We ran r²SCAN on r²SCAN+rVV10 geometries on the reaction In-O + H2S → In-SH + H-O of one molecule with one In-O bond in amorphous InGaZnO4 (mean over 3 typical bonds) (remark: the same calculation in r2SCAN+rVV10 missed its lab check on reaction energies; a learned potential made the glass; the search is unsure in glasses with a metal; many such bonds gave no path; at some sites the attacked bond doesn't fully break) and found that its energy of the product minus that of the free molecule plus the empty glass is 2.54 eV.

We ran r2SCAN on a defect pair of a Be substitutional on Ga and an As vacancy (Be(Ga)–V(As)) in zinc-blende GaAs in F-43m, #216 (net spin 0 μB at charge 0 and 1 μB at charge -1, in a metastable form at charge 0) (remark: one charge is never the lowest (negative U); such values missed their lab check) and found that its Franck–Condon energy EFC in final charge state 0, from the ground-state geometry of initial charge state -1 is 0.34 eV and its Franck–Condon energy EFC in final charge state -1, from the ground-state geometry of initial charge state 0 is 0.47 eV.

We ran r²SCAN ΔSCF on r²SCAN+rVV10 geometries on an N atom (bonded to 2 C, and to Al of the surface) of intact adsorbed pyridine on bare α-Al2O3 (1-102) substrate (coverage 0.82 per nm²) (remark: not checked against measurements) and found that its N 1s XPS binding-energy shift relative to N bonded to 2 C in gas-phase py is 1.00 eV, its initial-state part of the N 1s shift (relative to N bonded to 2 C in gaseous pyridine) is 2.13 eV and its final-state (screening) part of the N 1s shift (relative to N bonded to 2 C in gaseous pyridine) is -1.13 eV.

When a Si atom (bonded to N and 3 C) of intact adsorbed SiMe3(NMe2) on clean GaN(10-10) surface (coverage 1.01 per nm²) is calculated with HSE06 ΔSCF on r²SCAN+rVV10 geometries (remark: not checked against measurements; at best metastable, as a reacted form is lower), the Si 2p3/2 XPS chemical shift vs. Si bonded to N and 3 C in gas-phase DMATMS is 0.32 eV.